Zn₆RuMg (C2/m)
functional: DFT-r2SCAN
electrons per atom (filled shells, Ru 4d): 8.1
band centre from the Fermi level (filled shells, Ru 4d): -1.90 eV
electrons per atom (filled shells, Zn 3d): 10
band centre from the Fermi level (filled shells, Zn 3d): -7.74 eV

Zn₅Au₆Zr (Cmmm)
functional: DFT-r2SCAN
resistivity times mean free path along worst axis: 26.6 ×10⁻¹⁶ Ω m²

PdLa₂As₂ (P6₃/mmc)
functional: r2SCAN+rVV10
bulk modulus: 89 GPa

V4Rh5In (P4/mmm)
functional: DFT-r2SCAN
interband ε2 (3 eV): 22
interband ε2 (5 eV): 8.9

MnBiAg₂S₄ (Pmn2₁)
functional: DFT-r2SCAN
band centre from the Fermi level (filled shells, Mn 3d): -2.89 eV
electrons per atom (filled shells, S 3p): 4.8
band centre from the Fermi level (filled shells, S 3p): -3.14 eV

RaMnP₂O₈ (C2/m)
functional: DFT-HSE06
computed band gap: 3.40 eV

Ce6PaO12 (R-3)
functional: r2SCAN+U
magnetisation: 0.19 T
spin polarisation at Fermi level: 100 %

MnH2Cl2 (C2/m)
functional: r2SCAN+U+rVV10
mean spins with what they induce (Mn): 5 μB

PdYBa₂O₆ (Fm-3m)
functional: DFT-r2SCAN
Curie temperature: 170 K
mean field temperature: 213 K
Curie Weiss temperature: 213 K
magnon bandwidth: 146 meV

Ti₂MgO₄ (P1)
functional: r2SCAN+U
magnetisation: 0.30 T

La4Bi3As (Cmmm)
functional: r2SCAN+rVV10
electrons per atom (filled shells, La 5d): 1.9
electrons per atom (filled shells, La 4f): 0.2
band centre from the Fermi level (filled shells, La 4f): -1.18 eV
electrons per atom (filled shells, Bi 6s): 1.6
band centre from the Fermi level (filled shells, Bi 6s): -10.16 eV
electrons per atom (filled shells, Bi 6p): 3.7

Re₄V₅ (I4/mmm)
functional: DFT-r2SCAN
plasma frequency: 5.68 eV
rms Fermi velocity: 6.02 ×10⁵ m/s
resistivity times mean free path: 9.75 ×10⁻¹⁶ Ω m²
lowest plasma frequency: 5.52 eV
highest plasma frequency: 5.98 eV
resistivity times mean free path along best axis: 8.62 ×10⁻¹⁶ Ω m²

K2RhBr2Cl4 (I4/mmm)
functional: r2SCAN+rVV10
nearest neighbours (Rh–Cl): 2.33 Å
nearest neighbours (Rh–Br): 2.45 Å
nearest neighbours (K–Cl): 3.42 Å

In₃PdRh₂ (P-3m1)
functional: DFT-r2SCAN
states at the Fermi level: 0.46 per eV per atom

CsBe2H5 (P4132)
functional: DFT-r2SCAN
bulk modulus: 24 GPa

ordered TlYTe₁.₅S₀.₅ (P3m1)
functional: r2SCAN+rVV10
volume: 31.8 Å³/atom

PdBa₅Se₄ (I4/mmm)
functional: DFT-HSE06
computed band gap: 0.72 eV

RuPaP (P-6m2)
functional: DFT-r2SCAN
states at Fermi level with spin-orbit coupling: 0.49 per eV per atom

CdSb2F8 (C2/m)
functional: r2SCAN+rVV10
electron mass (along b): 0.70 m_e
electron mass (at 18° from c): 1.1 m_e
electron mass (at 18° from the normal to the bc plane): 6.2 m_e

Au₈Pt₂Mg (C2/m)
functional: DFT-r2SCAN
mean interband ε2 from 800 to 2500 nm: 29

NpCaK₂Se₄ (P2/m)
functional: r2SCAN+rVV10 shifted to the HSE06 gap
refractive index at 589 nm (at 35° from c): 2.27
refractive index at 589 nm (along b): 2.51
refractive index at 589 nm (at 17° from a): 2.54

SrZnAsO₅H (P2₁2₁2₁)
functional: DFT-r2SCAN
quadrupole coupling size (Zn): 28.9 MHz
highest NQR line (Zn): 8.53 MHz
field gradient Vzz (H): 3.59 ×10²¹ V/m²
field gradient's asymmetry (H): 0.03
quadrupole coupling size (H): 0.248 MHz
highest NQR line (H): 0.188 MHz

ordered Hf₀.₅Zr₁.₅Cu (P4/mmm)
functional: DFT-r2SCAN
electrons per atom (filled shells, Hf 5d): 3.0
band centre from the Fermi level (filled shells, Hf 5d): -1.38 eV
electrons per atom (filled shells, Zr 4d): 3.2
band centre from the Fermi level (filled shells, Zr 4d): -1.78 eV
electrons per atom (filled shells, Cu 3d): 9.6
band centre from the Fermi level (filled shells, Cu 3d): -3.41 eV

BiNi₂La₅ (I4/mcm)
functional: DFT-r2SCAN
electrons per atom (filled shells, Bi 6s): 1.6
band centre from the Fermi level (filled shells, Bi 6s): -11.01 eV
electrons per atom (filled shells, Bi 6p): 3.6
band centre from the Fermi level (filled shells, Bi 6p): -2.62 eV

DyAgPb (P63mc)
functional: DFT-r2SCAN
plasma frequency: 1.93 eV
rms Fermi velocity: 5.33 ×10⁵ m/s
resistivity times mean free path: 77.7 ×10⁻¹⁶ Ω m²
lowest plasma frequency: 1.35 eV
highest plasma frequency: 2.17 eV
resistivity times mean free path along best axis: 64.4 ×10⁻¹⁶ Ω m²

NpBr₃·6H₂O (P2/c)
functional: r2SCAN+rVV10
magnetic moment: 0.00 μB/atom

CuY₃S₂ (Immm)
functional: DFT-r2SCAN
mean Bader charge (Y): 1.70 e
mean Bader charge (Cu): -1.82 e
mean Bader charge (S): -1.64 e

Si₂As₂O₇ (P-1)
functional: r2SCAN + SOC
r2SCAN gap with the coupling: 5.09 eV

InNi₂Ba (P6₃/mmc)
functional: DFT-r2SCAN
states at the Fermi level: 0.69 per eV per atom

AlZnBS₄ (I-4)
functional: DFT-r2SCAN
formation energy: -0.89 eV/atom

RuMnTa₆ (I4/mmm)
functional: DFT-r2SCAN
quadrupole coupling size (Ru): 44.6 MHz
highest NQR line (Ru): 13.4 MHz

AlZn₂La₂ (Cmmm)
functional: DFT-r2SCAN
permittivity at 633 nm (ε1): -3.6
permittivity at 633 nm (ε2): 20